{"compound": "LiGa2BrCl6", "space_group": "P1", "method": "r2SCAN+rVV10", "shear modulus [GPa]": 6.2, "Young's modulus E [GPa]": 15.7}
{"compound": "Rb2O2", "space_group": "P-62m", "method": "r2SCAN", "shear modulus [GPa]": 12, "Young's modulus E [GPa]": 33}
{"compound": "CaC2-type LuC2", "space_group": "I4/mmm", "method": "r2SCAN", "shear modulus [GPa]": 51, "Young's modulus E [GPa]": 135}
{"compound": "TiRuOsGe", "space_group": "F-43m", "method": "r2SCAN", "shear modulus [GPa]": 135, "Young's modulus E [GPa]": 345}